crystal, system, theory, remark, Co 2p3/2 binding energy shift relative to the substrate peak [eV]
bare Co(0001), "surface Co atom (bonded to H and 9 Co, and to S of the adsorbate; 0.1 Å above the adsorbate-free surface's top heavy atom) beside the adsorbed product of the step EtSH → SEt* + H* (EtSH dissociates at a bond to H), coverage 1.19 per nm²", RPBE ΔSCF on r2SCAN+rVV10 geometries, "its lab check passed, but had no case like this; the product may have lower forms; about the mean of a spin-split line", -0.10